[DFT (r2SCAN)] MoCo in Cmme (remark: the magnetic order is undecided): net magnetization = 0.96 μB/atom
[DFT (r2SCAN)] La2AlWN5 in P212121: net magnetization = 0.00 μB/atom
[r2SCAN+rVV10] PtSc2S4 in P4/ncc: net magnetization = 0.00 μB/atom
[DFT (r2SCAN)] Mg3GeO5 in R-3m, no. 166: net magnetization = 0.00 μB/atom
[DFT (r2SCAN)] BiOsO4 in P-1, no. 2: net magnetization = 0.00 μB/atom
[DFT (r2SCAN)] Li3In2Se4F in I-4m2, no. 119: net magnetization = 0.00 μB/atom
[r2SCAN+U] MnPoO3 in Pbca, no. 61: net magnetization = 0.00 μB/atom
[DFT (r2SCAN)] Ca2PdZrO6 in R3, no. 146: net magnetization = 0.00 μB/atom
[DFT (r2SCAN)] Ba2NdTi3H3O6 in P63/mmc, no. 194 (remark: 4f moments left out): net magnetization = 0.00 μB/atom
[r2SCAN+rVV10] Fe2PdS4 in Cmm2, no. 35: net magnetization = 0.29 μB/atom
[r2SCAN+rVV10] Ga3S7 in P-1: net magnetization = 0.00 μB/atom
[DFT (r2SCAN)] Y2MoN4 in Fddd, no. 70: net magnetization = 0.00 μB/atom
[r2SCAN+rVV10] NbO2 in P21/c: net magnetization = 0.00 μB/atom
[r2SCAN+U] CuCoScF7 in P-1, no. 2: net magnetization = 0.00 μB/atom
[DFT (r2SCAN)] Nb2V4CrMnSiB4 in P4/mcc, no. 124: net magnetization = 0.00 μB/atom
[r2SCAN+rVV10] La2AlSe5 in Pmc21, no. 26: net magnetization = 0.00 μB/atom